DFT results

- Fe₄Sn₆Y, (001)-oriented slab, thickness ≈ 9 Å, indices referred to the ordered cell, Si substituted for the outermost Sn: r2SCAN (remark: doubtful) work function φ 4.9 eV
- LaMoO4F [C2/m], P substituting for O (site 1 of 3), 1 in 16: SCAN+rVV10 net spin magnetisation per cell 1.001 Bohr magnetons, maximum spin magnetic moment on a single atom 0.357 Bohr magnetons
- AgPdZr(101̄0) slab [P6₃/mmc, #194], slab thickness = 12.3 Å: r2SCAN surface energy σ 1.9 J/m2
- NZnZr₂ [R3̄m, #166]: PBEsol mean atomic volume 16 A^3/atom